Q: What does PET-OMat-S (machine-learned potential) give for Mn₃ZnCo₂Ga₂N₂ [Fmmm]?
A: The Hill shear modulus is 41.51 GPa, the E_VRH is 111.3 GPa and the highest Γ-point phonon frequency of the simulation cell is 643.5 cm^-1.

Task: estimate the PET-OMat-S+D3(BJ) (machine-learned potential) result for K₈Ag₂Au₂Bi₃Sb [Cm].
Answer: Hill shear modulus 8.75 GPa, E_VRH 22.77 GPa, highest Γ-point phonon frequency of the simulation cell 173.5 cm^-1 and enthalpy of mixing ΔH_mix from the C2/m end members K₄AgAuSb₂ and K₄AgAuBi₂ 0.797 meV per atom

Task: estimate the SevenNet-0 (machine-learned potential) result for MoSiC2 [P3m1].
Answer: Hill shear modulus 48.75 GPa, E_VRH 134.9 GPa, C11 270.7 GPa, C12 134.6 GPa, C13 157.8 GPa and C33 317.2 GPa

Q: What does PET-OMat-S (machine-learned potential) give for GaAlAsP [I212121]?
A: The Hill shear modulus is 43.32 GPa, the E_VRH is 107.8 GPa, the enthalpy of mixing ΔH_mix from the P4̄m2 end members GaAlAs₂ and GaAlP₂ is 3.249 meV per atom, the isotropic Poisson ratio (VRH) is 0.245, the H_V (empirical estimate) is 6.541 GPa and the isotropic aggregate V_P is 5.815 km/s.

Q: What does optB88-vdW give for Ba₂ZrSnO₆ [Fm3̄m] (remark: doubtful)?
A: The Hill shear modulus is 94.89 GPa, the E_VRH is 235.9 GPa, the isotropic Poisson ratio (VRH) is 0.243, the isotropic aggregate V_P is 6.541 km/s, the transverse acoustic velocity v_T in polycrystalline form is 3.812 km/s and the θ_D^el is 513.2 K.

Task: estimate the PET-MAD-S 1.6 (machine-learned potential) result for CsYZnTe3 [Cmcm].
Answer: Hill shear modulus 13.36 GPa, E_VRH 32.98 GPa, isotropic Poisson ratio (VRH) 0.234, isotropic aggregate V_P 2.755 km/s, transverse acoustic velocity v_T in polycrystalline form 1.624 km/s and θ_D^el 161.4 K

Task: estimate the PET-MAD-S 1.6 (machine-learned potential) result for ordered Hf₀.₈Ti₀.₂C [C2/m].
Answer: Hill shear modulus 176.3 GPa and E_VRH 417.9 GPa

Q: What does DFT (LDA) give for ordered In₀.₅Ga₀.₅Se [R3m]?
A: The Hill shear modulus is 16.62 GPa, the E_VRH is 42.12 GPa, the C11 is 84.49 GPa, the C12 is 24.72 GPa, the C13 is 13.72 GPa and the C33 is 32.14 GPa.

Task: estimate the MACE-MPA-0 (machine-learned potential) result for GdAgS₂ [R3m].
Answer: Hill shear modulus 8.60 GPa, E_VRH 23.96 GPa, C11 74.10 GPa, C12 43.54 GPa, C13 25.13 GPa and C33 35.77 GPa

Task: estimate the MACE-MPA-0+D3(BJ) (machine-learned potential) result for Au₆CdZrS₆ [R3].
Answer: Hill shear modulus 13.13 GPa, E_VRH 34.58 GPa, C11 46.51 GPa, C12 26.25 GPa, C13 20.91 GPa and C33 54.60 GPa

Task: estimate the PET-MAD-S 1.6 (machine-learned potential) result for InB5N6 [P31m].
Answer: Hill shear modulus 235.6 GPa, E_VRH 572.1 GPa, highest Γ-point phonon frequency of the simulation cell 1100 cm^-1, enthalpy of mixing ΔH_mix from the P63mc end members InN and BN 273.4 meV per atom, isotropic Poisson ratio (VRH) 0.214 and isotropic aggregate V_P 11.47 km/s

Task: estimate the SevenNet-0 (machine-learned potential) result for BaFe₂PAs [I4mm].
Answer: Hill shear modulus 31.72 GPa, E_VRH 81.86 GPa, C11 138.4 GPa, C12 33.16 GPa, C13 46.12 GPa and C33 75.80 GPa

Q: What does MACE-MPA-0 (machine-learned potential) give for Ta4SiC3 [Pm-3m]?
A: The Hill shear modulus is 188.9 GPa, the E_VRH is 470.9 GPa, the highest Γ-point phonon frequency of the simulation cell is 572.3 cm^-1, the isotropic Poisson ratio (VRH) is 0.247, the isotropic aggregate V_P is 6.519 km/s and the transverse acoustic velocity v_T in polycrystalline form is 3.780 km/s.

Q: What does rigid-ion Morse (force field) give for zinc-blende ZnO?
A: The Hill shear modulus is 37.98 GPa, the E_VRH is 105.2 GPa, the C11 is 171.9 GPa, the C12 is 141.5 GPa and the C44 is 68.87 GPa.
When ZnO (P63mc) is measured, the shear modulus is 44.2 GPa. When ZnO (hexagonal, P63mc) is measured, the Young's modulus is 122 GPa (293 K, polycrystal average from single-crystal data).

Task: estimate the MACE-MPA-0 (machine-learned potential) result for CaMg₉FeCo [P6̄m2].
Answer: Hill shear modulus 20.14 GPa, E_VRH 50.59 GPa, highest Γ-point phonon frequency of the simulation cell 271.5 cm^-1, isotropic Poisson ratio (VRH) 0.256, isotropic aggregate V_P 5.054 km/s and transverse acoustic velocity v_T in polycrystalline form 2.894 km/s

Task: estimate the PET-MAD-S 1.6+D3(BJ) (machine-learned potential) result for BiSb₃Se₂Te₄ [Cm].
Answer: Hill shear modulus 17.30 GPa and E_VRH 43.08 GPa